First-principles data

1. tetragonal Nb4W5 [No. 139], (100)-oriented surface, t_film = 19.2 Å: r2SCAN+D3(BJ)-ATM density of electronic states g(E) within roughly 0.2 eV on either side of the Fermi level 0.669 states/eV per atom
2. B19 VPt [Pmma], (001) surface, 14.2 Å film: rev-vdW-DF2 density of electronic states g(E) within roughly 0.2 eV on either side of the Fermi level 1.172 states/eV per atom
3. orthorhombic MoRu2Ni [No. 44], (100)-oriented surface, t_film = 4.1 Å: r2SCAN+rVV10 (remark: doubtful) density of electronic states g(E) within roughly 0.2 eV on either side of the Fermi level 1.178 states/eV per atom
4. orthorhombic Y3Si [No. 62], (010)-oriented surface, t_film = 4.5 Å: DFT (LDA) density of electronic states g(E) within roughly 0.2 eV on either side of the Fermi level 1.710 states/eV per atom
5. trigonal Cu3Al [No. 156]: DFT-PBEsol density of electronic states g(E) within roughly 0.2 eV on either side of the Fermi level 0.320 states/eV per atom
6. orthorhombic Pd2NiTe2 [No. 72], (010)-oriented surface, t_film = 5.6 Å: DFT-r2SCAN density of electronic states g(E) within roughly 0.2 eV on either side of the Fermi level 0.575 states/eV per atom
7. vanadium, film with its surfaces parallel to the (0001) planes, approx. thickness 11 Å, Ti instead of the outermost V: DFT-PBEsol density of electronic states g(E) within roughly 0.2 eV on either side of the Fermi level 1.646 states/eV per atom
8. LaNiO3 [R-3c]: AM05 density of electronic states g(E) within roughly 0.2 eV on either side of the Fermi level 0.465 states/eV per atom
9. monoclinic TaSn2S6 [No. 12], 2D sheet, 2-layer: HSE06+D3(BJ) density of electronic states g(E) within roughly 0.2 eV on either side of the Fermi level 0.145 states/eV per atom
10. WTi2SiC4 [P3m1], (11-20) surface, 8.1 Å film: SOGGA density of electronic states g(E) within roughly 0.2 eV on either side of the Fermi level 0.418 states/eV per atom
11. pyrite-type FeTe2 [Pa-3], (001) surface, 6.2 Å film: DFT (LDA) density of electronic states g(E) within roughly 0.2 eV on either side of the Fermi level 0.633 states/eV per atom
12. tetragonal Au2Cu3 [No. 139], (101)-oriented surface, t_film = 9.0 Å: rMS-RPBEl density of electronic states g(E) within roughly 0.2 eV on either side of the Fermi level 0.290 states/eV per atom